Calculated properties

cubic CaF₂, +0.5% biaxial strain parallel to (001) by PW91 → electron band mass 0.55 m_e
ordered CuIn₀.₅Al₀.₅O₂ (space group C2/m), ε_[100] = -1%, uniaxial by DFT-PBEsol → electron band mass 0.54 m_e
defect chalcopyrite Ga₂ZnSe₄, +2% biaxial strain parallel to (001) by DFT-PBEsol → electron band mass 0.13 m_e
SnTi₂Sr₃O₉ (space group P4/mmm) by DFT-PBEsol → electron band mass 0.61 m_e
NbTaO₅ (space group Pm) by DFT-PBEsol (remark: doubtful) → electron band mass 0.57 m_e
ordered Mg₀.₇₅Zn₀.₂₅O (space group R3̄m), -1% biaxial strain parallel to (0001) by DFT-PBE → electron band mass 0.34 m_e
2H-WSe₂ (space group P6₃/mmc) by GFN1-xTB (tight binding) → electron band mass 0.56 m_e
SrSc2TiO6 (space group R32) by DFT (r2SCAN) → electron band mass 1.22 m_e
InBN₂ (space group P3m1) by LAK → electron band mass 0.22 m_e
ordered W₀.₅Mo₀.₅SSe (space group P3m1), external pressure of 1.5 GPa by GLLB-SC → electron band mass 0.53 m_e
ordered In₀.₇₅Al₀.₂₅N (space group Pm), +0.75% biaxial strain parallel to (100) by r2SCAN+D4 → electron band mass 0.10 m_e
CuK₅Sb₂ (space group R3̄m), -1.2% biaxial strain parallel to (0001) by vdW-DF-cx → electron band mass 0.20 m_e
gamma-MgH₂ (space group Pbcn), +2% equibiaxial strain in (001), other strain components zero by TPSS → electron band mass 0.43 m_e
Zn₃CdMg₂Se₆ (space group P3m1), +1% equibiaxial strain in (112̄0), other strain components zero by DFT-PBEsol → electron band mass 0.11 m_e
AlGa₂As₂Sb (space group Cm) by DFT (LDA) (remark: doubtful: the gap is so narrow that the bands may be inverted) → electron band mass 0.04 m_e
Zn2SSe (space group P3m1) by GLLB-SC → electron band mass 0.17 m_e
ordered W₀.₅Mo₀.₅SeTe (space group P6̄m2), -1.2% biaxial strain parallel to (0001) by r2SCAN+rVV10 → electron band mass 0.72 m_e
GeSc₂Se₂Te₂ (space group I4̄m2), ε_[100] = +2.25%, uniaxial by SCAN → electron band mass 0.40 m_e
HfSiC2 (space group P3m1), -2% uniaxial strain along [0001] by DFT-PBEsol → electron band mass 0.31 m_e
W3MoSe6Te2 (space group P3m1) by PBE+D3(BJ) → electron band mass 0.53 m_e
Cd₃S₂Se (space group Cm), -1.5% biaxial strain parallel to (100) by DFT (LDA) → electron band mass 0.08 m_e
HfGeO4 (space group P-4m2), on the lattice of HfSnO4 by DFT-PBEsol → electron band mass 0.17 m_e
HgCd₅S₆ (space group P3m1), under +1.12% shear between [0001] and [112̄0] by DFT-PBEsol → electron band mass 0.09 m_e
Pb2ZrTiO6 (space group R3m) by vdW-DF-C09 → electron band mass 1.23 m_e